formula & case & method & remark & electric quadrupole coupling constant C_Q of the O-17 nucleus [MHz] & electric field gradient asymmetry parameter \\
\hline
amorphous InGaZnO4 of low density (4.75 g/cm³) & O atom (bonded to 1 In, 1 Ga and 1 Zn; 1.99 Å from the defect) at interstitial H (charge +1; as a hydroxyl; nearest metals Zn at 2.4 Å, Zn at 2.4 Å, Ga at 2.7 Å, In at 2.9 Å and Zn at 3.4 Å) & r²SCAN & such values missed their lab check; a learned potential made the glass & -3.11 & 0.62 \\